Calculated properties

compound, space group, functional, mean atomic volume [Å3/atom]
CdZn2Te3, P3m1, vdW-DF-cx, 31